Q: What does r²SCAN+rVV10 give for C10H8ClN3O2Zn (space group P-1)?
A: The field gradient Vzz (Zn) is -4.99 ×10²¹ V/m², the field gradient's asymmetry (Zn) is 0.83, the quadrupole coupling size (Zn) is 14.7 MHz, the highest NQR line (Zn) is 4.01 MHz, the field gradient Vzz (Cl) is 10.2 ×10²¹ V/m² and the field gradient's asymmetry (Cl) is 0.06.

Task: estimate the r²SCAN+U result for KPuO(AsO₄) (space group C2/c).
Answer: energy of formation -2.44 eV/atom

Q: What does r²SCAN shifted to the HSE06 gap give for RbLuF4 (space group Cmcm)?
A: The refractive index at long wavelengths is 1.41, the electronic permittivity is 1.98, the refractive index at 589 nm is 1.41, the birefringence at long wavelengths is 0.017, the birefringence at 589 nm is 0.018 and the Abbe number is 100.

Q: What does DFT-r2SCAN give for GaSnGe₂ (space group I4̄2d)?
A: The electrons per atom (filled shells, Ga 4s) is 1.1, the band centre from the Fermi level (filled shells, Ga 4s) is -6.40 eV, the electrons per atom (filled shells, Ga 4p) is 2.0, the band centre from the Fermi level (filled shells, Ga 4p) is -3.29 eV, the electrons per atom (filled shells, Sn 5s) is 1.3 and the band centre from the Fermi level (filled shells, Sn 5s) is -7.13 eV.

Q: What does DFT-r2SCAN give for Mg₂FeCo₃ (space group R3̄m)?
A: The reflectance (450 nm) is 60 %, the reflectance (550 nm) is 66 %, the reflectance (633 nm) is 67 % and the reflectance (650 nm) is 67 %.

Q: What does r²SCAN+rVV10 give for C6H5FN2O (space group P21/c)?
A: The electron density of states mass is 6.4 m_e, the effective density of conduction states at 300 K is 4e+20 per cm³, the distance to the next conduction band is 0.00 eV, the hole mass is 3.6 m_e, the hole density of states mass is 4.0 m_e and the effective density of valence states at 300 K is 2e+20 per cm³.

Q: What does DFT-r2SCAN give for CaYAgS₃ (space group Cmcm)?
A: The mean Bader basin volume (Ag) is 18.7 Å³, the mean Bader basin volume (Ca) is 14.2 Å³, the mean Bader basin volume (Y) is 14.4 Å³ and the mean Bader basin volume (S) is 28.2 Å³.

Task: estimate the r²SCAN+rVV10 result for GeOF₂ (space group P2₁).
Answer: bulk modulus 17 GPa

Task: estimate the r²SCAN+U+rVV10 result for V₃ICl₇ (space group P3m1).
Answer: mean Bader basin volume (V) 10.2 Å³, mean Bader basin volume (I) 37.8 Å³ and mean Bader basin volume (Cl) 29.1 Å³

Q: What does DFT-r2SCAN give for DyPt2Si2 (space group P4/nmm)?
A: The shear modulus is 38.6 GPa, the Young's modulus is 108 GPa, the Poisson ratio is 0.39, the density is 11.8 g/cm³, the hydrostatic bulk modulus is 168 GPa and the universal anisotropy index is 4.5.

Task: estimate the DFT-r2SCAN result for TiNb₂In₂ (space group R3̄m).
Answer: calculated band gap 0.00 eV

Q: What does DFT-r2SCAN give for Nb5NiRu6 (space group Immm)?
A: The electrons per atom (filled shells, Nb 4d) is 4.0, the band centre from the Fermi level (filled shells, Nb 4d) is -3.49 eV, the electrons per atom (filled shells, Ni 3d) is 8.8, the band centre from the Fermi level (filled shells, Ni 3d) is -1.71 eV, the electrons per atom (filled shells, Ru 4d) is 7.3 and the band centre from the Fermi level (filled shells, Ru 4d) is -3.23 eV.

Task: estimate the r²SCAN+U+rVV10 result for high-temperature monoclinic chromic iodide.
Answer: mean Bader charge (Cr) 1.24 e and mean Bader charge (I) -0.41 e

Q: What does DFT-r2SCAN give for Ca₃Zn₃Ga (space group C2/m)?
A: The bulk modulus is 42 GPa.

Task: estimate the DFT-r2SCAN result for La4MgAg5 (space group P4/mmm) (remark: metallic, and in good metals electrons carry most of the heat).
Answer: bulk over shear modulus 3.56, longitudinal sound speed 3.20 km/s, transverse sound speed 1.45 km/s, mean sound speed 1.63 km/s, Debye temperature 164 K and minimum lattice thermal conductivity 0.39 W/(m K)

Task: estimate the DFT-r2SCAN result for Ru₂O₅ (space group C2/c).
Answer: bulk over shear modulus 1.75, longitudinal sound speed 6.88 km/s, transverse sound speed 3.92 km/s, mean sound speed 4.36 km/s, Debye temperature 591 K and minimum lattice thermal conductivity 1.7 W/(m K)

Q: What does r²SCAN shifted to the HSE06 gap give for Li₄MnH₆ (space group Im3̄m)?
A: The direct absorption at 589 nm is 0.00 per μm and the efficiency of an ideal solar cell 0.5 μm thick by direct absorption is 1.7 %.

Q: What does DFT-r2SCAN give for EuP₆N₁₂H₄ (space group Fmm2)?
A: The volume is 10.7 Å³/atom.

Q: What does r²SCAN+U shifted to the HSE06 gap give for Nb4VO12 (space group P1)?
A: The onset of direct absorption at 1 per μm is 3.19 eV, the calculated onset above band gap is 0.13 eV, the onset of direct absorption at 10 per μm is 4.59 eV, the direct absorption at 589 nm is 0.00 per μm and the efficiency of an ideal solar cell 0.5 μm thick by direct absorption is 1.9 %.

Task: estimate the r²SCAN+rVV10 result for KBiGa₂I₆ (space group R3).
Answer: nearest neighbours (Bi–I) 3.07 Å, nearest neighbours (Ga–I) 3.14 Å and nearest neighbours (K–I) 3.46 Å

Q: What does DFT-r2SCAN give for Ag₃Sn₂Ge₃P₆ (space group I4̄3m)?
A: The field gradient Vzz (Ag) is 6.86 ×10²¹ V/m², the field gradient's asymmetry (Ag) is 0.75, the field gradient Vzz (Sn) is -13.2 ×10²¹ V/m², the field gradient's asymmetry (Sn) is 0.00, the field gradient Vzz (Ge) is 0.113 ×10²¹ V/m² and the field gradient's asymmetry (Ge) is 0.00.

Task: estimate the DFT-r2SCAN result for ZrNi₂Cu (space group Pmmn).
Answer: volume 13.3 Å³/atom

Task: estimate the DFT-r2SCAN result for Y₂MnN₃ (space group Immm).
Answer: calculated least direct gap 0.38 eV

Task: estimate the DFT-r2SCAN result for BaSrPd₃P₃ (space group Immm).
Answer: volume 19.9 Å³/atom